DFT results

| compound | case | functional | remark | Ea from the adsorbed state [eV] | transition state energy with respect to the isolated reactants [eV] | overall activation energy, largest rise from any state to a later one, with desorption included [eV] |
|---|---|---|---|---|---|---|
| 2×1-reconstructed Si(100) with each dimer atom terminated by one H | reaction Si-H* + SiH2(NEt2)2 → Si-SiH2(NEt2)* + HNEt2 (ligand exchange on a hydrogen-ended surface), A = 1.18 nm² per surface cell | ωB97M-V//r²SCAN+rVV10 | not checked against measurements; a higher saddle may lie on the way; a lower path may exist; crowded by its periodic images; the saddle covers only part of the step; the saddle may be that of another motion | 1.10 | 0.32 | 1.10 |